Simulation summary

amorphous Ga2O3, Ga atom (bonded to 5 O; to 4 O without the defect; 3.78 Å from the defect) at an O vacancy holding two H (charge 0; as two H on metals; the missing O was bonded to 3 Ga; nearest metals Ga at 1.6 Å, Ga at 2.0 Å, Ga at 2.1 Å, Ga at 3.0 Å and Ga at 3.6 Å) by r²SCAN (remark: not checked against measurements; a learned potential made the glass; with the core hole its sign may differ) → initial-state chemical shift of the Ga 1s binding energy from its mean in the defect-free film 0.15 eV, change in the atom's initial-state Ga 1s binding energy on introducing the defect 0.24 eV